| Compound | System | Functional | Remark | Activation barrier [eV] |
|---|---|---|---|---|
| amorphous SiO2 with a surface OH density of 4.1 nm⁻² | reaction O-H* + O-Ge(OH)3* → (O)2Ge(OH)2* + H2O (condensation; following O-H* + GeCl4 → O-GeCl3* + HCl and then O-GeCl3* + H2O → O-GeCl2(OH)* + HCl and then O-GeCl2(OH)* + H2O → O-GeCl(OH)2* + HCl and then O-GeCl(OH)2* + H2O → O-Ge(OH)3* + HCl; the grafted Ge is bonded to one O of the surface), periodic cell with a 1.45 nm² cross section | HSE06-D3(BJ)//r2SCAN+rVV10 with a ωB97M-V cluster correction | not checked against measurements; one patch of a glass that a learned potential made | 0.70 |